Computed values

With r2SCAN, we obtain for Zr3Cu4Sn4 in Immm an interband ε2 (3 eV) of 17 and an interband ε2 (5 eV) of 11.
With r2SCAN, we obtain for LaGaAl in Pnma an interband ε2 (3 eV) of 17 and an interband ε2 (5 eV) of 8.5.
With r2SCAN, we obtain for FeSbV in F-43m an interband ε2 (3 eV) of 22 and an interband ε2 (5 eV) of 9.4.
With r2SCAN, we obtain for Ca₃InMg₂Pt₃ in Amm2 an interband ε2 (3 eV) of 7.9 and an interband ε2 (5 eV) of 4.1.
With r2SCAN, we obtain for B₆NbTa₂Ti₂ in Cmmm an interband ε2 (3 eV) of 15 and an interband ε2 (5 eV) of 10.
Calculations on Ag₃Pt in P4/mmm with r2SCAN yield an interband ε2 (3 eV) of 7.9 and an interband ε2 (5 eV) of 4.5.
Calculations on BaPtSiSn₂ in I4mm with r2SCAN yield an interband ε2 (3 eV) of 16 and an interband ε2 (5 eV) of 6.4.
Calculations on Ag2AuSb in P4/mmm with r2SCAN yield an interband ε2 (3 eV) of 9.3 and an interband ε2 (5 eV) of 5.6.
Calculations on MgSr₄Zn₂ in R-3m with r2SCAN yield an interband ε2 (3 eV) of 5.3 and an interband ε2 (5 eV) of 2.6.
Calculations on Pu3SnC in Pm-3m with r2SCAN yield an interband ε2 (3 eV) of 14 and an interband ε2 (5 eV) of 8.4.
Calculations on B₂CaIr₂Rh in Cmmm with r2SCAN yield an interband ε2 (0.5 eV) of 31, an interband ε2 (0.75 eV) of 22, an interband ε2 (1 eV) of 24, an interband ε2 (1.25 eV) of 17, an interband ε2 (1.5 eV) of 13 and an interband ε2 (2 eV) of 14.
With r2SCAN, we obtain for YHfP2 in R-3m an interband ε2 (0.5 eV) of 12, an interband ε2 (0.75 eV) of 9.2, an interband ε2 (1 eV) of 6.6, an interband ε2 (1.25 eV) of 5.1, an interband ε2 (1.5 eV) of 4.7 and an interband ε2 (2 eV) of 6.2.
With r2SCAN, we obtain for Co₃Ti₂V in P-3m1 an interband ε2 (0.5 eV) of 60, an interband ε2 (0.75 eV) of 33, an interband ε2 (1 eV) of 19, an interband ε2 (1.25 eV) of 16, an interband ε2 (1.5 eV) of 17 and an interband ε2 (2 eV) of 19.
Calculations on AuCa₂NRu in P4/mmm with r2SCAN yield an interband ε2 (3 eV) of 5.0 and an interband ε2 (5 eV) of 4.2.
With r2SCAN, we obtain for Y6ZnS4 in Cmcm an interband ε2 (0.5 eV) of 59, an interband ε2 (0.75 eV) of 36, an interband ε2 (1 eV) of 26, an interband ε2 (1.25 eV) of 21, an interband ε2 (1.5 eV) of 18 and an interband ε2 (2 eV) of 9.5.
With r2SCAN, we obtain for CuMgSi₂Sr in I-4m2 an interband ε2 (3 eV) of 12 and an interband ε2 (5 eV) of 7.9.
Calculations on CSn₂Ti₆ in Fm-3m with r2SCAN yield an interband ε2 (3 eV) of 11 and an interband ε2 (5 eV) of 9.1.
With r2SCAN, we obtain for AsP₂Zr₃ in P6₃/mmc an interband ε2 (0.5 eV) of 75, an interband ε2 (0.75 eV) of 50, an interband ε2 (1 eV) of 36, an interband ε2 (1.25 eV) of 33, an interband ε2 (1.5 eV) of 22 and an interband ε2 (2 eV) of 11.
With r2SCAN, we obtain for Ca₈LaPd₆ in R-3 an interband ε2 (0.5 eV) of 61, an interband ε2 (0.75 eV) of 52, an interband ε2 (1 eV) of 40, an interband ε2 (1.25 eV) of 25, an interband ε2 (1.5 eV) of 13 and an interband ε2 (2 eV) of 9.7.
Calculations on PdPt7Ge2Bi2 in I4/mmm with r2SCAN yield an interband ε2 (3 eV) of 11 and an interband ε2 (5 eV) of 5.8.
Calculations on SrCdSi in P63/mmc with r2SCAN yield an interband ε2 (3 eV) of 8.9 and an interband ε2 (5 eV) of 6.6.
Calculations on Ag₃Al₂Yb in Cmmm with r2SCAN yield an interband ε2 (3 eV) of 11 and an interband ε2 (5 eV) of 5.2.
With r2SCAN, we obtain for ZrCuAs2 in P4/nmm an interband ε2 (3 eV) of 16 and an interband ε2 (5 eV) of 10.
Calculations on CuP₃Pt₄Sr₂ in P-4m2 with r2SCAN yield an interband ε2 (0.5 eV) of 34, an interband ε2 (0.75 eV) of 19, an interband ε2 (1 eV) of 17, an interband ε2 (1.25 eV) of 16, an interband ε2 (1.5 eV) of 16 and an interband ε2 (2 eV) of 16.
With r2SCAN, we obtain for AuLaYZn in P4mm an interband ε2 (0.5 eV) of 75, an interband ε2 (0.75 eV) of 57, an interband ε2 (1 eV) of 42, an interband ε2 (1.25 eV) of 28, an interband ε2 (1.5 eV) of 19 and an interband ε2 (2 eV) of 15.
Calculations on La2Ni4GeP3 in P4mm with r2SCAN yield an interband ε2 (0.5 eV) of 42, an interband ε2 (0.75 eV) of 30, an interband ε2 (1 eV) of 26, an interband ε2 (1.25 eV) of 19, an interband ε2 (1.5 eV) of 20 and an interband ε2 (2 eV) of 14.
Calculations on Al₄Ba₂GaZn₃ in P-4m2 with r2SCAN yield an interband ε2 (3 eV) of 15 and an interband ε2 (5 eV) of 5.5.
With r2SCAN, we obtain for Mn2RhN in R-3m an interband ε2 (0.5 eV) of 125, an interband ε2 (0.75 eV) of 65, an interband ε2 (1 eV) of 42, an interband ε2 (1.25 eV) of 30, an interband ε2 (1.5 eV) of 23 and an interband ε2 (2 eV) of 18.
Calculations on Ru₃Ta₂ in I4/mmm with r2SCAN yield an interband ε2 (0.5 eV) of 54, an interband ε2 (0.75 eV) of 44, an interband ε2 (1 eV) of 38, an interband ε2 (1.25 eV) of 39, an interband ε2 (1.5 eV) of 30 and an interband ε2 (2 eV) of 27.
With r2SCAN, we obtain for PdSrZn₄ in Pmma an interband ε2 (3 eV) of 7.5 and an interband ε2 (5 eV) of 4.2.
Calculations on AlGaSrZn₂ in I4mm with r2SCAN yield an interband ε2 (0.5 eV) of 35, an interband ε2 (0.75 eV) of 21, an interband ε2 (1 eV) of 14, an interband ε2 (1.25 eV) of 15, an interband ε2 (1.5 eV) of 16 and an interband ε2 (2 eV) of 18.
With r²SCAN+rVV10, we obtain for BaEuCu2Sb2 in P-3m1 an interband ε2 (0.5 eV) of 7.5, an interband ε2 (0.75 eV) of 7.8, an interband ε2 (1 eV) of 3.1, an interband ε2 (1.25 eV) of 1.5, an interband ε2 (1.5 eV) of 4.9 and an interband ε2 (2 eV) of 21.